Calculated properties

formula  symmetry  functional  remark  formation energy referenced to the I4̄2m phases of RbNa₂TaSe₄ and RbK₂TaSe₄ [meV atom⁻¹]
TaNaKRbSe₄  #82  r2SCAN+D3(BJ)-ATM  doubtful: the cell and its end members may not have kept one structure  -4.486